Calculated properties

According to r2SCAN+rVV10, H$_2$S on OH/H-terminated Si(100)-(2×1), one of each per dimer, with the OH groups all on one side of the dimer row (molecular adsorption, coverage 0.85 nm⁻²) has an E$_{def}$,surf of 0.09 eV, an E(adsorbate in adsorbed geometry) − E(relaxed free adsorbate) of 0.00 eV, an interaction energy between the deformed adsorbate and the deformed surface of -0.51 eV, a nonlocal dispersion component of E$_{ads}$ of -0.14 eV, a change in zero-point energy upon adsorption of 0.06 eV and a highest normal-mode wavenumber of the adsorbate in the harmonic approximation of 2675 cm^-1.
At the r2SCAN+rVV10//rev-vdW-DF2 level, adsorbed layer of Mo atoms on Si-terminated tetragonal MoSi$_2$(112) (lateral cell area: 1.24 nm²) (remark: not checked against measurements; the surface itself rearranges; lies above a mixture of thinner and denser layers in rev-vdW-DF2; may be far too high, as forms that rebuild the surface were set aside) shows an adsorbate formation energy averaged over the layer, 14.5 nm⁻², taking Mo(s) as the zero of energy for Mo of 0.67 eV.
At the ωB97M-V//r2SCAN+rVV10 level, the reaction [CH3O3S]* + Hf(NMe2)4 → NMe2* + [CH3O3S]Hf(NMe2)3 (Hf(NMe2)4 = tetrakis(dimethylamido)hafnium) at a full inhibitor layer of methanesulfonic acid (bound by MeSO3H + NH2* → CH3SO3* + NH3; 3.4 per nm²), less one molecule per cell, on non-crystalline Si$_3$N$_4$ with 4.3 surface NH$_2$ and 4.3 surface NH per square nanometer (slab cell with a surface area of 1.16 nm²) (remark: not checked against measurements; an unconfirmed saddle; its edge-sharing tetrahedra may be unusually reactive; one patch of a glass that a learned potential made; the slab has a lower form) shows a transition-state energy relative to the separated reactants of 0.42 eV and a ΔE‡ (from the adsorbed state) of 1.57 eV.
According to optB88-vdW//r2SCAN+rVV10, MoF6 adsorbed on a full inhibitor layer of acetic acid (bound by AcOH → C2H3O2* + ½ H2; 5.6 per nm²) on bare TiN(100) (1.78 nm² cell) (remark: not checked against measurements; its electronic state is in doubt; the adsorbed precursor is ionized, so this holds only at about one per cell) has a molecular E$_{ads}$, negative for exothermic adsorption of -1.64 eV.